| compound | symmetry | functional | compression modulus [GPa] |
|---|---|---|---|
| Nb2Rh2GaBi | I-42d, tetragonal | r²SCAN | 162 |